Formula & Space group & Theory & Calculated band gap [eV] \\
\hline
tetragonal ZnSnO$_2$ & No. 129 & PBEsol+D3(BJ) & 1.21 \\